Crystal  Case  Method  Remark  Separation between the Zn under attack and the departing O [Å]  Distance between the attacked Zn and the O of the molecule [Å]  Distance between the O of the molecule and the transferred H [Å]  Distance between the leaving O and the transferred H [Å]
amorphous ZnSnO3  reaction Zn-O + H2O → Zn-OH + H-O of one molecule with one Zn-O bond, at one 1.99 Å bond picked as typical, with the attacked Zn bonded to 4 O, and the leaving O to 4 Zn at angles of 90°, 109° and 113° to the bond, at the transition state  r2SCAN+rVV10  a learned potential made the glass; other bonds change too  2.67  2.72  1.36  1.08